Calculated properties

| Crystal | Space group | System | Theory | Remark | Result |
|---|---|---|---|---|---|
| Y<sub>2</sub>Tl<sub>2</sub>SSe<sub>3</sub> | No. 156 | - | rMGGAC | - | orientationally averaged effective hole mass (harmonic average) 0.331 m_e |
| InGa5ScP7 | R3m | - | SG4 | - | orientationally averaged effective hole mass (harmonic average) 0.379 m_e |
| ScAuO2 | P63/mmc | -1% biaxial strain in the (0001) plane | DFT-PBEsol | - | orientationally averaged effective hole mass (harmonic average) 0.573 m_e; ΔE vs. the undeformed cell 2.004 meV per atom; mean in-plane stress (negative in compression) -2.227 GPa |
| AgAlSO<sub>5</sub> | No. 15 | - | r2SCAN-L | - | orientationally averaged effective hole mass (harmonic average) 3.991 m_e |
| SbSe<sub>2</sub>S<sub>3</sub>F | No. 1 | - | r2SCAN+D3(BJ) | - | orientationally averaged effective hole mass (harmonic average) 0.628 m_e |
| Ag<sub>3</sub>VTe<sub>4</sub> | No. 215 | - | DFT (LDA) | - | orientationally averaged effective hole mass (harmonic average) 0.383 m_e; VRH shear modulus G 10.00 GPa; E<sub>Hill</sub> 26.50 GPa; single-crystal elastic constant C11 44.64 GPa; single-crystal elastic constant C12 15.65 GPa |
| Ag<sub>3</sub>NbO<sub>4</sub> | No. 44 | - | DFT-PBEsol | doubtful | orientationally averaged effective hole mass (harmonic average) 1.450 m_e |
| Ba<sub>2</sub>PtO<sub>4</sub> | No. 55 | - | DFT-r2SCAN | - | orientationally averaged effective hole mass (harmonic average) 2.583 m_e |